Computed values

VCoNi2 [P4/mmm] | r2SCAN | ħω_p (intraband, unscreened) 3.60 eV | minimum Drude plasma frequency over polarization directions 3.48 eV | ħω of the lowest plasmon 11.34 eV | −Re(ε)/Im(ε) at a wavelength of 633 nm 0.12 | fraction of incident sunlight absorbed by an opaque specimen 34 % | visible light transmittance of a 10 nm film 9 %
BaAuGe₃ [I4mm] | r2SCAN | ħω_p (intraband, unscreened) 4.89 eV | minimum Drude plasma frequency over polarization directions 2.42 eV | ħω of the lowest plasmon 11.97 eV | −Re(ε)/Im(ε) at a wavelength of 633 nm 0.06 | fraction of incident sunlight absorbed by an opaque specimen 41 % | visible light transmittance of a 10 nm film 23 %
La₄NiB₁₄ [P4/mnc] | r2SCAN | ħω_p (intraband, unscreened) 2.20 eV | minimum Drude plasma frequency over polarization directions 1.97 eV | ħω of the lowest plasmon 15.76 eV | fraction of incident sunlight absorbed by an opaque specimen 52 % | visible light transmittance of a 10 nm film 41 % | energy width ΔE of the hyperbolic window 0.00 eV
V₂WCr [Fm3̄m] | r2SCAN | ħω_p (intraband, unscreened) 5.03 eV | ħω of the lowest plasmon 12.13 eV | fraction of incident sunlight absorbed by an opaque specimen 37 % | visible light transmittance of a 10 nm film 14 % | average interband ε₂ between 800 and 2500 nm 48
VCoB [Cmcm] | r2SCAN | ħω_p (intraband, unscreened) 4.33 eV | minimum Drude plasma frequency over polarization directions 3.63 eV | ħω of the lowest plasmon 22.84 eV | fraction of incident sunlight absorbed by an opaque specimen 42 % | visible light transmittance of a 10 nm film 19 % | energy width ΔE of the hyperbolic window 0.00 eV
Ca3Mg2In [P4/mmm] | r2SCAN | ħω_p (intraband, unscreened) 5.00 eV | minimum Drude plasma frequency over polarization directions 4.46 eV | ħω of the lowest plasmon 10.01 eV | −Re(ε)/Im(ε) at a wavelength of 633 nm 0.55 | fraction of incident sunlight absorbed by an opaque specimen 32 % | visible light transmittance of a 10 nm film 37 %
TiTa₂W₃ [P4/mmm] | r2SCAN | ħω_p (intraband, unscreened) 7.29 eV | minimum Drude plasma frequency over polarization directions 6.71 eV | ħω of the lowest plasmon 14.93 eV | −Re(ε)/Im(ε) at a wavelength of 633 nm 0.12 | fraction of incident sunlight absorbed by an opaque specimen 35 % | visible light transmittance of a 10 nm film 29 %
ZrBi₂ [C2/m] | r2SCAN+rVV10 | ħω_p (intraband, unscreened) 2.63 eV | minimum Drude plasma frequency over polarization directions 2.23 eV | ħω of the lowest plasmon 15.67 eV | fraction of incident sunlight absorbed by an opaque specimen 45 % | visible light transmittance of a 10 nm film 21 % | energy width ΔE of the hyperbolic window 0.00 eV
ordered V₃Sn₀.₅Si₀.₅ [Pm3̄] | r2SCAN | ħω_p (intraband, unscreened) 3.23 eV | ħω of the lowest plasmon 19.77 eV | −Re(ε)/Im(ε) at a wavelength of 633 nm 0.11 | fraction of incident sunlight absorbed by an opaque specimen 38 % | visible light transmittance of a 10 nm film 18 % | average interband ε₂ between 800 and 2500 nm 47
CeTcMnSi₂ [I4̄m2] | r2SCAN | ħω_p (intraband, unscreened) 2.28 eV | ħω of the lowest plasmon 16.61 eV | fraction of incident sunlight absorbed by an opaque specimen 46 % | visible light transmittance of a 10 nm film 24 % | energy width ΔE of the hyperbolic window 0.00 eV | average interband ε₂ between 800 and 2500 nm 36
SrCaGa2Al2 [P-3m1] | r2SCAN | ħω_p (intraband, unscreened) 2.53 eV | minimum Drude plasma frequency over polarization directions 1.87 eV | ħω of the lowest plasmon 12.16 eV | −Re(ε)/Im(ε) at a wavelength of 633 nm 0.11 | fraction of incident sunlight absorbed by an opaque specimen 50 % | visible light transmittance of a 10 nm film 35 %
Ta₄NiB [P4/mcc] | r2SCAN | ħω_p (intraband, unscreened) 2.73 eV | minimum Drude plasma frequency over polarization directions 2.42 eV | ħω of the lowest plasmon 20.87 eV | −Re(ε)/Im(ε) at a wavelength of 633 nm 0.05 | fraction of incident sunlight absorbed by an opaque specimen 39 % | visible light transmittance of a 10 nm film 21 %
Ni₂PdZn₈ [Cmmm] | r2SCAN | ħω_p (intraband, unscreened) 6.42 eV | minimum Drude plasma frequency over polarization directions 6.11 eV | ħω of the lowest plasmon 13.57 eV | −Re(ε)/Im(ε) at a wavelength of 633 nm 0.84 | fraction of incident sunlight absorbed by an opaque specimen 30 % | visible light transmittance of a 10 nm film 36 %
NiAuAs2 [P-3m1] | r2SCAN | ħω_p (intraband, unscreened) 5.76 eV | minimum Drude plasma frequency over polarization directions 4.78 eV | ħω of the lowest plasmon 17.22 eV | −Re(ε)/Im(ε) at a wavelength of 633 nm 0.47 | fraction of incident sunlight absorbed by an opaque specimen 34 % | visible light transmittance of a 10 nm film 20 %
Mg₂NiPdGe₂ [Ibam] | r2SCAN | ħω_p (intraband, unscreened) 5.02 eV | minimum Drude plasma frequency over polarization directions 4.75 eV | ħω of the lowest plasmon 15.78 eV | −Re(ε)/Im(ε) at a wavelength of 633 nm 0.28 | fraction of incident sunlight absorbed by an opaque specimen 38 % | visible light transmittance of a 10 nm film 40 %
SrRhIrAs₂ [I4̄m2] | r2SCAN | ħω_p (intraband, unscreened) 4.26 eV | minimum Drude plasma frequency over polarization directions 4.12 eV | ħω of the lowest plasmon 15.66 eV | fraction of incident sunlight absorbed by an opaque specimen 51 % | visible light transmittance of a 10 nm film 36 % | energy width ΔE of the hyperbolic window 0.00 eV